Simulation summary

clean NiSi(010) surface (indexed in Pnma with b as the shortest axis), C atom (in C2H6Al; bonded to 3 H and Al) of reacted AlMe3 (split into C2H6Al (on Ni and Si) and CH3 (on Si)), coverage 0.89 per nm² by PBEsol ΔSCF on r2SCAN+rVV10 geometries (remark: its lab check passed, but had no case like this; the thin slab distorts; the surface is metastable, as it has a lower form; other products may be lower) -> binding energy of the C 1s photoemission line (zero at the Fermi level, calibrated using one measured line) 283.37 eV
the reaction CH2NH* → CH2* + NH* on Ir(111) by RPBE//rev-vdW-DF2 (remark: not checked against measurements) -> ΔE of reaction with adsorbates at infinite separation -0.04 eV
alumina (R-3c, #167), corundum-type structure, in tension along [10-1-1], other stresses relaxed by HSE06 on r2SCAN geometries (remark: on a coarse k-mesh that may miss the band edges) -> band gap at the r2SCAN maximum stress 7.14 eV
rutile SnO2 (P42/mnm), Fe on Sn's site, charge -1, spin 5/2, about D2h symmetry, nucleus: Sn with 6 O at 2.06 to 2.07 Å, 5.86 Å from the atom with the most spin, mean of 4 alike by DD-PBE0 on HSE06 geometries (remark: the isotropic part lacks core polarization) -> ¹¹⁹Sn isotropic hyperfine parameter 0.68 MHz, axial hyperfine parameter b(¹¹⁹Sn) in A∥ = a + 2b -0.14 MHz
MoH(O)₂I···Al(CH₃)₂I product complex formed by gas-phase ligand exchange between MoO₂I₂ and AlH(CH₃)₂, singlet by r2SCAN-D4//ωB97X-D3(BJ) (remark: not checked against measurements) -> relative enthalpy ΔH at 298 K (isolated reactants taken as zero) -155.0 kJ mol⁻¹
Si(111) capped by a monolayer of Cl, one on each topmost Si, etch step Cl2(g) → Cl (held as an anion, near the surface but with no covalent bond to it) + Cl (on its neighbour Si and a further Si), with the surface's Si-Si parted (the first reaction of Cl2 near the Si-Si back bond of (*Si)3SiCl), 1.15 nm² cell by HSE06-D3(BJ)//r2SCAN+rVV10 (remark: not checked against measurements) -> pre-reaction adsorption energy, negative for a bound state -0.16 eV, ΔE_rxn (separated reactants → product) 1.49 eV
gas-phase reaction CH3CH(CH3)NCCH2 → CH3CHCH3 + CH2CN by a collision-limit estimate on CCSD(T)//PBE0-D3(BJ) with Lindemann falloff (remark: not checked against measurements) -> log10(k_max / s⁻¹) at 300 °C in 100 Pa N₂, with k_max an upper bound on the rate constant -0.7
interstitial hydrogen close to the interface between Al₂O₃ and GaN(0001), 2.5 Å into the GaN from interface 1, the Ga face, (0001), of GaN against Al2O3, bonded to 1 N at charge +1, bonded to 2 Ga at charge -1 by HSE06 (remark: one site in one model; its depth differs with its charge) -> net spin moment of the cell at charge +1 0.00 Bohr magnetons, minimum bond length at the H atom (H–N bond), charge state +1 1.008 angstrom, IAO charge on the hydrogen atom (q = +1) 0.26 e
bare tungsten(110), MoCl5 adsorbed on a full inhibitor layer of acetic acid (bound by AcOH → C2H3O2* + ½ H2; 7.4 per nm²), 1.48 nm² cell by transition-state theory on r2SCAN+rVV10 (remark: not checked against measurements; each molecule is taken to wait as the bound ion; the adsorbed precursor is ionized, so this holds only at about one per cell; with estimated vibrations) -> activation energy of non-dissociative desorption at 400 °C (Arrhenius) 1.69 eV, log10 of the pre-exponential for desorption of the adsorbed molecule without reaction, in s⁻¹, at 400 °C 16.8, log10 of the rate coefficient for molecular desorption in s⁻¹ at 250 °C 0.5, log10 of the rate coefficient for molecular desorption in s⁻¹ at 400 °C 4.2, log10 of the rate coefficient for molecular desorption in s⁻¹ at 550 °C 6.5
parallel-stacked bilayer H-MoTe₂ sliding from AbA BcB to AbA CaC, under a vertical pressure of 0.5 GPa, sites lettered from the bottom, anions in capitals by LDA (remark: not checked against measurements) -> single-layer 2D elastic constant C11 96.5 N/m, single-layer 2D elastic constant C12 20.2 N/m
OSG network (SiCOH) of composition Si₂₇C₁₈O₄₅H₅₄ with 1.5 silicon atoms per CH3 group, reaction Si-CH3 + HF → Si-F + CH4 of one molecule with one Si-CH3 bond, at one 1.83 Å bond picked for a low transition state, with the attacked Si bonded to 3 O and 1 C, and the leaving C to 3 H and 1 Si at angles of 110°, 111° and 113° to the bond by r2SCAN+rVV10 (remark: this method missed its lab check on reaction energies; the glass is a bond-switching model) -> energy of reaction (referenced to the free gas and pristine glass, with the byproduct desorbed to the gas phase, negative when favorable) -1.56 eV
amorphous SiO2 with 4.1 OH per nm², pentakis(dimethylamido)tantalum adsorbed on a full inhibitor layer of acetic acid (bound by AcOH + OH* → C2H3O2* + H2O; 3.4 per nm²), less one molecule per cell,, 1.45 nm² cell by r2SCAN+rVV10 (remark: one patch of a glass that a learned potential made; the slab has a lower form) -> minimum interatomic distance between H of the adsorbed molecule and Si of the substrate surface 2.98 angstrom, z-position of the precursor Ta relative to the top heavy atom of the undisturbed layer 0.9 angstrom, q_Bader of the adsorbed molecule 0.03 e
gas-phase ion-pair formation e⁻ + AlMe(SMe) → Al(SMe)⁺ + CH3⁻ + e⁻ by r2SCAN-D4//ωB97X-D3(BJ) (remark: not checked against measurements) -> thermochemical reaction threshold ΔE(0 K) 9.99 eV
CH₃C* → CH₂C* + H* on C49 TiSi₂(021) (Si-terminated, a < c < b setting) by harmonic transition-state theory on r2SCAN+rVV10//rev-vdW-DF2 (remark: the same calculation in rev-vdW-DF2 missed its lab check on barriers) -> log10 of the forward rate constant in s⁻¹ at 200 °C 0.7, log10 of the forward rate constant in s⁻¹ at 300 °C 2.6, log10 of the forward rate constant in s⁻¹ at 400 °C 4.0, log10 of the reverse rate coefficient in s⁻¹ per surface site at 300 °C, for unit coverages of the reacting species 5.4
gaseous Ta(NMe2)4, name: tetrakis(dimethylamido)tantalum by binary-encounter-Bethe (BEB) theory on Hartree-Fock orbitals with an ωB97M-V threshold (remark: not checked against measurements; Hartree-Fock's electronic state may differ from DFT's) -> maximum of the total ionization cross section σ_ion(E) for electron collisions 36.3 Å², electron energy E_max at peak ionization cross section 75 eV
low-density amorphous structure of InGaZnO₄ at 5.53 grams per cubic centimetre, nearest metal to an H on metal at interstitial H (charge -1) by r2SCAN ΔSCF (remark: not checked against measurements; a learned potential made the glass; some sites include a lasting rearrangement of the glass; most sites probably have a lower form) -> 1-sigma scatter of the In 3d core-electron binding energy shift (ΔCEBE) across 9 sites where the atom concerned is indium 0.22 eV, 1-sigma scatter of the Zn 2p core-electron binding energy shift (ΔCEBE) across 15 sites where the atom concerned is zinc 0.27 eV